At the HSE06 ΔSCF on r²SCAN+rVV10 geometries level, an F atom (in C4F5; bonded to C; F-C 1.30 Å) of reacted hexafluorobutadiene (split into C5H3F5 (with CH3 from the slab, with no bond to the surface) and F (on Si)) on amorphous SiO₂ with 4.1 Si-CH₃ groups/nm² (at a coverage of 0.69/nm²) (remark: its lab check passed, but had no case like this; one small patch, and a learned potential made the glass; other products may be lower) shows a F 1s core ionization energy (relative to the vacuum level of the surface with no adsorbate, calibrated using one experimental peak) of 693.65 eV.
At the r²SCAN ΔSCF on r²SCAN+rVV10 geometries level, an F atom (bonded to Si; accepting an H bond from O; one of 2 alike) of intact adsorbed SiF2 on hydroxylated (0001) surface of α-Al₂O₃ with a bridging OH density of 15.3 nm⁻² (at a coverage of 0.73/nm²) (remark: its lab check passed, but had no case like this) shows a F 1s core ionization energy (relative to the vacuum level of the surface with no adsorbate, calibrated using one experimental peak) of 689.97 eV.
At the RPBE ΔSCF on r²SCAN+rVV10 geometries level, an F atom (bonded to C; one of 6 alike) of intact adsorbed hexafluoroacetylacetone (enol) on p(2×1)-O/Mo(110) (0.5 ML, threefold hollow) (at a coverage of 0.89/nm²) (remark: its lab check passed, but had no case like this; at best metastable, as a reacted form is lower) shows a binding energy of the F 1s photoemission line (zero at the Fermi level, calibrated using one measured line) of 687.39 eV.
At the PBEsol ΔSCF on r²SCAN+rVV10 geometries level, a surface F atom (bonded to 2 Hf; 1.6 Å below the surface's top heavy atom; one of 7 alike) of amorphous HfO2 with 6.7 F per nm² (remark: its lab check passed, but had no case like this; one small patch, and a learned potential made the glass; the surface is metastable, as it has a lower form) shows a binding energy E_b of the fluorine 1s level with respect to the vacuum level on a scale anchored to one measured peak of 691.17 eV.
According to HSE06 ΔSCF on r²SCAN+rVV10 geometries, an F atom (bonded to Si of the surface; one of 2 alike) of reacted XeF2 (split into Xe (with no bond to the surface) and 2 × F (on Si)) on Si(100)-(2×1), with one H on each dimer atom (coverage 0.85 per nm²) (remark: its lab check passed, but had no case like this; other products may be lower) has a F 1s core ionization energy (relative to the vacuum level of the surface with no adsorbate, calibrated using one experimental peak) of 690.16 eV.